DFT results

| Compound | Symmetry | Case | Functional | Remark | Result |
|---|---|---|---|---|---|
| Cd2La2PSbO2 | No. 99 | point defect Sn_Sb, 1-in-4 replacement | AM05 | doubtful | M_tot per cell 0.333 μB; largest local magnetic moment (spin contribution) 0.086 μB |
| RhFe4Zr5 | No. 123 | (101) surface, slab thickness = 9.3 Å | PBEsol+DMFT | - | largest long-lived d-shell local moment in the paramagnetic state 1.902 μB; largest instantaneous d-shell magnetic moment 2.366 μB |
| NbS | No. 187 | - | PBEsol+DMFT | - | largest long-lived d-shell local moment in the paramagnetic state 0.134 μB; largest instantaneous d-shell magnetic moment 1.715 μB |
| HfTiGe | P4/nmm | neutral Ge vacancy, 24-atom cell | r2SCAN-L | - | density of electronic states g(E) within roughly 0.4 eV on either side of the Fermi level 0.863 states/eV per atom |
| PtZrS3Te | No. 156 | point defect As_S (site 3 of 3), 16.7% As-doped | r2SCAN+rVV10 | - | lattice constant a 3.718 angstrom; unit cell dimension c 11.57 angstrom; avg. dopant–NN distance (3 neighbors) 2.471 angstrom; relative variation of the volume per atom 0.406 % |
| ordered In0.5Ga0.25Al0.25Te | No. 121 | (100) surface, slab thickness = 16.6 Å | N12 | doubtful: the cells may differ in a second way, such as a distortion that only some of them made, so their differences needn't come from the stated change | IP 4.78 eV |
| Sn3Pt2 | No. 194 | point defect Sc_Pt, 8.33% Sc-doped | optB88-vdW | - | density of electronic states g(E) within roughly 0.4 eV on either side of the Fermi level 0.425 states/eV per atom |
| Hf2Zr2S3Se5 | P1 | neutral Zr-on-Hf antisite (next to 6 Se), 24-atom cell | HISS | - | calculated largest eigenvalue gap in the neighborhood of the Fermi level 1.254 eV; calculated occupied-unoccupied gap 1.254 eV |
| Zn2PdZr2 | No. 127 | (100) surface, slab thickness = 10.0 Å | r2SCAN | - | density of electronic states g(E) within roughly 0.2 eV on either side of the Fermi level 0.754 states/eV per atom |
| MgS2 | R-3m | (11-20) surface, 9.8 Å film | PBEsol | - | E_surf 0.66 J/m² |
| GaCoRuV | No. 216 | (110) surface, slab thickness = 6.2 Å | PBEsol+DMFT | - | calculated energy band gap 0.00 eV |
| Cu3Au2Pd3 | No. 47 | point defect Pt_Pd (site 2 of 3), 1-in-12 replacement | HSE06 | - | substitutional energy 0.18 eV |
| L12 Ni3Fe | Pm-3m | Rh substituting for Ni, 1 in 24 | PBEsol | doubtful | M_tot per cell 37.28 μB |
| Al2Au2Sr | No. 129 | point defect Vac_Sr[0], relative to the pure elements, supercell of 40 atoms | PBEsol | - | E_form 3.46 eV |
| InCoMn2 | No. 216 | point defect Ni_Co, 1-in-8 replacement | N12 | doubtful | density of electronic states g(E) within roughly 0.4 eV on either side of the Fermi level 0.919 states/eV per atom; spin polarization around the Fermi energy 12.17 %; M_tot per cell 13.21 μB; largest local magnetic moment (spin contribution) 3.284 μB |
| Cu8Fe | No. 139 | (100) surface, slab thickness = 7.6 Å | r2SCAN | not the ground state | net spin moment 0.36 μB/atom |
| AgBa2B2O6 | No. 12 | - | r2SCAN+SOC | - | density of electronic states g(E) within roughly 0.4 eV on either side of the Fermi level 0.114 states/eV per atom |
| PdCo3Fe4 | No. 141 | - | r2SCAN | - | minimum optical phonon frequency ω_min at the Γ point (imaginary modes negative) 71.40 cm-1 |
| Cu11Sb3 | No. 6 | point defect Sb_Cu[0] (site 1 of 11), supercell of 28 atoms, under copper-rich conditions | r2SCAN | - | E_form 1.58 eV |
| NiTi5Zr2Si8 | No. 6 | point defect Vac_Zr[0] (5-fold site), 32-atom simulation cell | GAM | - | density of electronic states g(E) within roughly 0.4 eV on either side of the Fermi level 0.578 states/eV per atom |
| CoNbHfSi2 | No. 12 | - | PET-OMat-S (machine-learned potential) | - | formation enthalpy -0.76 eV/atom |
| AgCo | No. 164 | - | r2SCAN+rVV10 | - | formation enthalpy 0.34 eV/atom |
| Pb3Ba | No. 166 | (0001) surface, slab thickness = 5.7 Å | rev-vdW-DF2 | - | vacuum work function 2.90 eV |
| Ni2PdCo3 | No. 187 | - | HSE06 | - | calculated energy band gap 0.00 eV |